[r²SCAN+D3(BJ)-ATM] tetragonal Sc3Ir2Zn in P4/mmm (remark: doubtful): density of states within about 0.2 eV of the Fermi energy = 0.274 states/eV per atom
[BEEF-vdW] monoclinic Cd2ZnS3 in Cm, neutral Zn monovacancy (site 2 of 2), 36 atoms per supercell (remark: doubtful: the moment doesn't fit the electron count, so bands are partly filled on this k-mesh): total magnetic moment per cell = 1.447 μB, maximum local spin moment = 0.185 μB
[PBEsol] Rh2Te in P31m, neutral Te vacancy (site 1 of 2), 27-atom cell: density of states within about 0.4 eV of the Fermi energy = 1.015 states/eV per atom
[MS1] tetragonal ordered In0.8Al0.2N in I-4m2, O replacing N (site 3 of 3), substituted fraction x = 1/25 (remark: doubtful: it includes the strain energy of another functional's geometry): substitution energy = -2.56 eV
[PBEsol] orthorhombic Sc5As2Se2 in Cmce, Lu replacing Sc (next to 4 As and 2 Se), substituted fraction x = 1/20: density of states within about 0.4 eV of the Fermi energy = 0.725 states/eV per atom
[PBEsol] Ag2CuInS4 in I-4, (100) surface, 14.0 Å film: WF = 5.29 eV
[HSE06] hexagonal Zr5Ge3 in P6_3/mcm, Si replacing Ge, substituted fraction x = 1/12: substitution energy = -0.02 eV
[HSE06] trigonal BaInGe in P3m1: density of states within about 0.2 eV of the Fermi energy = 0.350 states/eV per atom, mean Fermi speed = 6.891 10⁵ m/s
[vdW-DF2] tetragonal V2WRh in P4/mmm (remark: doubtful): mean Fermi speed = 2.504 10⁵ m/s
[PET-OMat-S (machine-learned potential)] tetragonal TiNbGe in P4/nmm, Mg replacing Ti, substituted fraction x = 1/8: substitution energy = 1.46 eV
[PBEsol+DMFT] monoclinic LiSc2RuO6 in P2_1/c, Ca replacing Sc, substituted fraction x = 1/8 (remark: not the ground state): largest long-lived d-shell local moment in the paramagnetic state = 2.166 μB, largest instantaneous d-shell magnetic moment = 2.542 μB
[r²SCAN+D3(BJ)] triclinic Sn3PtS4Se4 in P1, neutral Se-on-Sn antisite defect (site 2 of 3), 24 atoms per supercell, pure elements as reference: formation energy E_f = 2.25 eV
[PBEsol] hexagonal KSe in P-62m, Rb replacing K (site 1 of 2), substituted fraction x = 1/18: substitution energy = 0.06 eV
[r2SCAN] monoclinic FePd2Ni7 in P2/m, In replacing Pd, substituted fraction x = 1/6: density of states within about 0.4 eV of the Fermi energy = 0.950 states/eV per atom, spin polarisation in the vicinity of the Fermi level = -67.37 %, total magnetic moment per cell = 25.08 μB, maximum local spin moment = 3.158 μB
[r2SCAN] orthorhombic CsRbLi2Cd2Te4 in C222: V/N = 33.6 Å³/atom
[HSE06] CrOF3 in P41: calculated largest energy gap near the Fermi level = 4.098 eV, calculated HOMO-LUMO gap = 4.098 eV, maximum local spin moment = 0.938 μB
[PBEsol] rhombohedral WSiC2 in R3m, (11-20) surface, 6.2 Å thick film: surface energy per unit area = 2.20 J/m²
[PBEsol] hexagonal Mg14ZnGa in P-6m2: density of states within about 0.4 eV of the Fermi energy = 0.373 states/eV per atom
[PBEsol] In6GaBi in P4/mmm, Pb substituting for In (next to 4 Ga and 8 In), 1 in 24: density of states within about 0.4 eV of the Fermi energy = 0.476 states/eV per atom
[PBEsol] SrRhZnIn in R3m: bulk modulus B0 = 57 GPa
[PBEsol] tetragonal PuRu2Si2 in I4/mmm, (100) surface, 4.1 Å thick film: density of states within about 0.2 eV of the Fermi energy = 2.190 states/eV per atom, spin polarisation in the vicinity of the Fermi level = 64.47 %
[r2SCAN] VIrGa, (10-10) film, thickness ≈ 12 Å, indices referred to the ordered cell, In substituted for the outermost Ga: WF = 4.49 eV
[rVV10] monoclinic Mo2VSe6 in Cm, neutral vanadium self-interstitial, 27 atoms per supercell, pure elements as reference: formation energy E_f = -0.07 eV
[PBEsol] rhombohedral Cr2Hf2C3 in R3m, Sc replacing Hf (3-fold site), dopant: Sc, 12.5% (remark: doubtful): density of states within about 0.4 eV of the Fermi energy = 0.508 states/eV per atom, maximum local spin moment = 0.620 μB